compound	space group	functional	remark	computed bandgap [eV]	expt.
Bi2S3 (bismuth sulfide)	R-3m, no. 166	r2SCAN+rVV10	-	0.98	Bi2S3 (orthorhombic, Pnma): band gap = 1.3 eV
Pb2Pa2O7 (lead protactinium oxide)	Cmmm, no. 65	hybrid DFT (HSE06)	-	3.20	-
Cd2TeBr3	P21/c, no. 14	r2SCAN+D4	-	2.51	-
InS	P63/mmc	r2SCAN+rVV10	-	1.25	InS (β, orthorhombic, Pnnm): band gap = 2.07 eV (indirect)
Pt3SnBi5 intermetallic	P2/m, no. 10	DFT (r2SCAN)	-	0.00	-
pyrochlore Sm2Zr2O7	-	hybrid DFT (HSE06)	4f levels left out	4.84	-
Pb3O4 (lead oxide)	P42/mbc, no. 135	G0W0 with spin-orbit coupling	-	2.46	band gap = 2.1 eV (n-type)
Na2Mo2O5(SeO3)2	C2/c, no. 15	hybrid DFT (HSE06)	-	4.01	-
K2PbBe2F8 (potassium lead beryllium fluoride)	R-3m, no. 166	hybrid DFT (HSE06)	-	7.11	-
GaSb3O6	Cmc21, no. 36	r2SCAN+rVV10	-	3.28	-
Ti2VO5 (titanium vanadium oxide)	Cmcm, no. 63	hybrid DFT (HSE06)	-	0.00	-
BaZnIn intermetallic	C2/m, no. 12	DFT (r2SCAN)	-	0.00	-